Calculated properties

hybrid DFT (HSE06) run on Mg₃S₅SeZn₃ in P3m1, No. 156 finished: theoretical smallest direct gap = 2.932 eV
SOGGA run on Ga₂MgZr in P4/mmm, No. 123 finished: density of states within about 0.2 eV of the Fermi level = 0.294 states/eV per atom, mean Fermi velocity = 7.406 10⁵ m/s, shear modulus (Hill average) = 67.52 GPa, Young's modulus (Hill average) = 164.1 GPa, elastic constant C11 = 171.8 GPa, elastic constant C12 = 42.50 GPa
hybrid DFT (HSE06) run on GeMg₄Pt₂Sn in P6̄m2, No. 187 (remark: doubtful: it includes the strain energy of another functional's geometry) finished: formation energy = -0.6 eV/atom
r2SCAN+rVV10 run on Al₂InP₃ in P6₃22, No. 182 finished: density of states within about 0.4 eV of the Fermi level = 0.277 states/eV per atom
MS0 run on MgRhZr₂ in P4mm, No. 99, at 4.5 GPa finished: volume = 19 Å³/atom
DFT (r2SCAN) run on AlGaIn₂N₄ in P4̄2m, No. 111, -3% biaxial strain in the (001) plane finished: lattice constant a = 4.551 Å, lattice constant c = 4.921 Å, density = 6.231 g/cm³, mean distance to the nearest neighbour = 1.962 Å, shortest distance from Al to its first shell of neighbours = 1.895 Å, longest distance from Al to its first shell of neighbours = 1.895 Å
evGW0@r2SCAN run on Cu2CdSiS2Se2 in Fmm2, at 1 GPa finished: theoretical band gap = 1.5 eV
hybrid DFT (HSE06) run on GaRh₃ in Pm3̄m, No. 221 (remark: without LO-TO splitting) finished: highest zone-center phonon = 232 cm-1
DFT (r2SCAN) run on Al₃GaN₅Sc in P1, No. 1 finished: volume = 11 Å³/atom
DFT (r2SCAN) run on O₉SnSr₃Ti₂ in P3̄m1, No. 164, -2.4% uniaxial strain along [11-20] finished: energy relative to the unstrained cell = 6.353 meV/atom, uniaxial stress, positive in tension = -6.874 GPa
DFT (PBEsol) run on MoRh in P4/mmm, No. 123 finished: volume = 14 Å³/atom
CHGNet 0.3.0 (machine-learned potential) run on GaV in Cmcm, No. 63, -1.5% biaxial strain in the (001) plane finished: lowest optical phonon at the zone centre (negative if imaginary) = 63.35 cm⁻¹